First-principles data

compound  symmetry  method  absorption cross section per unit volume of a small sphere in water from 400 to 700 nm [μm²/μm³]  absorption cross section per unit volume of a small sphere in water from 700 to 1350 nm [μm²/μm³]
C15 UIr₂  -  r2SCAN  9.7  2.9
Mn4GaAlC2  P-6m2  r2SCAN  12  4.3
Bi4 Mg4 Pd5  R3m, #160  r2SCAN  14  11
Pd6 Sb2 Sn1  P6̄2m, #189  r2SCAN  21  5.5
Au6Ga2Sb  C2/m  r2SCAN  13  2.3
N1 Pd1 Rh1 Sr2  P4/mmm, #123  r2SCAN  26  5.7
Ge1 Te2 Y3  C2/m, #12  r2SCAN+rVV10  14  9.0
La3Fe  P-1  r2SCAN  15  5.0
Mg3Pd5  Cmmm  r2SCAN  20  5.7
Al1 Ge4 Ru5  P4/mmm, #123  r2SCAN  12  8.9
As2 Ge2 Sr1  R3̄m, #166  r2SCAN+rVV10  5.7  2.0
B1 Rh4 Sr1  P6/mmm, #191  r2SCAN  15  4.5
Nb1 S3 Se1 W1  Pm, #6  r2SCAN+rVV10  3.7  3.5
Mo2 Rh1 V5  I4/mmm, #139  r2SCAN  9.4  3.2
La3Rh2Zn2Si4  Immm  r2SCAN  15  6.3
Pt5AlGe  P4/mmm  r2SCAN  10  2.9
In1 Ir8  I4/mmm, #139  r2SCAN  9.5  2.5
C2 Ga1 Hf4 Se1  P6̄m2, #187  r2SCAN  18  5.5
Mn2 Ta1 Ti1  P4/mmm, #123  r2SCAN  7.1  5.5
Hf1 Ni1 Si2  Immm, #71  r2SCAN  13  5.4
Sc2 Se1  Cmcm, #63  r2SCAN  20  6.7
Fe7Co2  P-3m1  r2SCAN  15  5.4
Cd1 Ru2 Sc3  P4/mmm, #123  r2SCAN  16  8.5
Ga5 Ir1 Y3  P6̄2m, #189  r2SCAN  11  5.4
Ir4 Na1 P12  Im3̄, #204  r2SCAN  2.0  1.9
Ag1 Cs2 F6 Pd1  Fm3̄m, #225  r2SCAN  21  8.0
Al1 N1 Sc3  Cmmm, #65  r2SCAN  14  5.3
Ca3Al2Ge2  C2/m  r2SCAN  15  5.9
Ca1 Cu3 Zn2  P6/mmm, #191  r2SCAN  30  2.3
B2 Mg2 Mo1 Rh5  P4/mbm, #127  r2SCAN  11  5.3
Sc5Ni4Ge4Si2  Immm  r2SCAN  13  4.8
Ca2 Ir3 Pd1 Sn4  P4̄m2, #115  r2SCAN  27  4.9